With r²SCAN, we obtain for Cu3CoFe8O16 in Pmna a density of 5.40 g/cm^3, a decomposition energy (negative if stable) of 67 meV atom⁻¹ and an atomisation energy per atom of 4.95 eV/atom.

When Se (monoclinic, P21/c) is measured, the formation enthalpy is 2.14 kJ/mol, or 0.02218 eV/atom (298.15 K, relative to trigonal Se). Calculations on monoclinic selenium in P21/c (spin-paired calculation) with r2SCAN+rVV10 yield an E_f of 0.02 eV/atom.